Computed values

Al₂As₃Ga₂Sb (space group Cmm2), +3% uniaxial strain along [010] by r²SCAN → lowest Γ-point phonon frequency excluding acoustic modes (imaginary reported as negative) 74.85 cm⁻¹
Ni₃W (space group Pm3̄n) by EAM (force field) → average volume per atom 12.4 Å³ per atom
TaSiCSn (space group R3m) by PET-OMat-S (machine-learned potential) (remark: doubtful: the cell is unstable against strain in DFT) → C11 129.3 GPa, C12 105.5 GPa, C13 85.56 GPa, C33 300.1 GPa, C44 -67.09 GPa
As₂AuBa₂Li (space group P6̄m2) by HSE (remark: without LO-TO splitting) → highest optical phonon frequency at Γ 343 cm⁻¹